First-principles data

crystal; symmetry; case; theory; remark; result
intermetallic SrPtIn(001); P213, No. 198; 10.5 Å film; GGA-PBEsol; -; calculated bandgap 0.00 eV
MgBi2O6; P42/mnm; Fe substituting for Bi, 1 in 8; vdW-DF2; -; "total spin moment m_s of the cell 3.072 μB; maximum site-projected spin moment 2.133 μB"
Ca2Pt4CuGe3 (calcium platinum copper germanide); P-4m2, No. 115; neutral Cu antisite on the Ge site (4-fold site), 30-atom cell, from the pure elements; r2SCAN+SOC; doubtful: it includes the strain energy of another functional's geometry; defect formation energy 0.91 eV
AgZnGaSe3; Cm; (010) surface, 8.0 Å film; PBEsol+D3(BJ); -; valence band maximum below the vacuum level 5.65 eV
intermetallic LaNiGa3; I4mm, No. 107; Sn at the Ga position (6-fold site), 1 in 15; AM05; -; density of states within about 0.4 eV of the Fermi energy 0.469 states/eV per atom
PbC2N2S2; C2/c; neutral N interstitial, 28-atom cell, from the pure elements; r²SCAN; -; defect formation energy 2.11 eV
intermetallic LaRhIn2; Cmcm, No. 63; -; GGA-PBEsol; -; density of states within about 0.4 eV of the Fermi energy 0.481 states/eV per atom
Cs2Hg2Br2ICl3; Pm, No. 6; -; r²SCAN; -; atomic volume 40.4 Å3/atom
PtTa2Te5Se; Cm, No. 8; -; rVV10; -; atomic volume 27.7 Å3/atom
RbKNaLiTe2; Pmm2, No. 25; -; r²SCAN; -; E_mix (ref. K2NaLiTe2 and Rb2NaLiTe2, both P-4m2) 3.414 meV atom⁻¹
intermetallic TiTaIr2; P4/mmm, No. 123; -; HISS; -; "density of states within about 0.2 eV of the Fermi energy 0.227 states/eV per atom; ⟨v_F⟩ 7.038 10⁵ m/s"
CdInSbS; R3m; (11-20) surface, 8.8 Å film; HSEsol; -; valence band maximum below the vacuum level 5.52 eV
monoclinic Ga2S3; Cc, No. 9; Rh at the Ga position (site 2 of 2), 1 in 12; GGA-PBEsol; -; "total spin moment m_s of the cell 2 μB; maximum site-projected spin moment 0.794 μB"
In3GaPSb3(11-20); R3m, No. 160; 6.6 Å film; GGA-PBEsol; -; CBM depth below vacuum 4.55 eV
Si6CSn4Ge; P1; As substituting for Sn (site 2 of 4), 1 in 12; GGA-PBEsol; -; density of states within about 0.4 eV of the Fermi energy 0.162 states/eV per atom
MgCdZn3Te5; Imm2; (010) surface, 8.8 Å film; TM; doubtful: it includes the strain energy of another functional's geometry; γ_surf 0.34 J m⁻²
La2Pd5Pt3Al6; Pm; -; mBEEF; doubtful: it includes the strain energy of another functional's geometry; heat of formation -1.09 eV/atom
HfVSnS6; Cm; -; N12; doubtful: it includes the strain energy of another functional's geometry; heat of formation -0.77 eV/atom
Hf2Co2Zn; Immm; (010) surface, 10.3 Å film; r²SCAN; -; γ_surf 2.24 J m⁻²
W2S2SeTe; P3m1, No. 156; neutral vacant S site (site 2 of 4), 36-atom cell; HSE; -; calculated energy separation between the highest filled and lowest empty states 0.051 eV
intermetallic In8Sn(001); I4/mmm, No. 139; 5.0 Å film; GGA-PBEsol; doubtful; work function 4.28 eV
intermetallic LaRhSn5; P4/mmm, No. 123; Sb at the Sn position (11-fold site), 1 in 20; r2SCAN+rVV10; doubtful: the cells may differ in a second way, such as a distortion that only some of them made, so their differences needn't come from the stated change; density of states within about 0.4 eV of the Fermi energy 0.405 states/eV per atom
ZrCuSi (zirconium copper silicide); Pnma, No. 62; (001) surface plane, 14.4 Å film; r²SCAN; -; density of states within about 0.2 eV of the Fermi energy 0.580 states/eV per atom
CaMnIrO4 (calcium manganese iridium oxide); P2/m, No. 10; -; SevenNet-0 (machine-learned potential); -; Θ_D (elastic) 334.8 K
intermetallic Zr3Au2In; P4/mmm, No. 123; -; HSEsol; -; calculated bandgap 0.00 eV
TiMo3S8 (titanium molybdenum sulfide); Pmm2, No. 25; neutral O interstitial, 24-atom cell, from the pure elements; HSE06+D3(BJ); doubtful: it includes the strain energy of another functional's geometry; defect formation energy -0.19 eV
intermetallic Ti12AgZn3; P4/mmm, No. 123; -; DFT-LDA; -; density of states within about 0.4 eV of the Fermi energy 1.343 states/eV per atom
Sn6Ge5Si; P3m1, No. 156; -; DFT-LDA; -; density of states within about 0.4 eV of the Fermi energy 0.180 states/eV per atom
intermetallic Fe2CoNi3(100); Cmmm, No. 65; 6.9 Å film; HSE; -; "density of states within about 0.2 eV of the Fermi energy 0.258 states/eV per atom; maximum site-projected spin moment 3.390 μB"
inverse Heusler Fe2CoGe; -; -; WC; -; "density of states within about 0.4 eV of the Fermi energy 0.661 states/eV per atom; spin polarization near the Fermi level -4.53 %; maximum site-projected spin moment 2.574 μB"
Zr4Zn3Al; P4/mmm; (110) surface, 6.5 Å film; r2SCAN+SOC; -; work function 3.86 eV
La3ScO6; Cmc21; N substituting for O (site 1 of 4), 1 in 24; GGA-PBEsol; -; substitution energy 5.67 eV